At the ωB97M-V/SMD//B3LYP-D4 with no outer waters level, aqueous [SiF2(OH)3]⁻ (trigonal bipyramidal, singlet) shows a lowest Wiberg bond order from Si to F of 0.46, a highest Wiberg bond order from Si to F of 0.48 and a Wiberg bond order from Si to hydroxide of 0.69. According to ωB97M-V/SMD//B3LYP-D4 with no outer waters, the aqueous [SiF₅(OH)]²⁻ ion (octahedral, singlet) has a lowest Wiberg bond order from Si to F of 0.48, a highest Wiberg bond order from Si to F of 0.49 and a Wiberg bond order from Si to hydroxide of 0.58.